PBEsol ΔSCF on r²SCAN+rVV10 geometries run on adsorbate-free Ru(0001), C atom (in C4H12N2Ti; bonded to 3 H and N; one of 4 alike) of the adsorbed product of the step Ti(NMe2)3* → Ti(NMe2)2* + NMe2* (earlier: Ti(NMe2)4 dissociates at its bond to NMe2), coverage 0.99 per nm² (remark: not checked against measurements; the product may have lower forms) finished: core-level C 1s binding-energy shift (relative to C bonded to 3 H and N in gaseous Ti(NMe2)4, a mean over 8 such atoms, after adding the adsorbate-free surface's work function) = -0.34 eV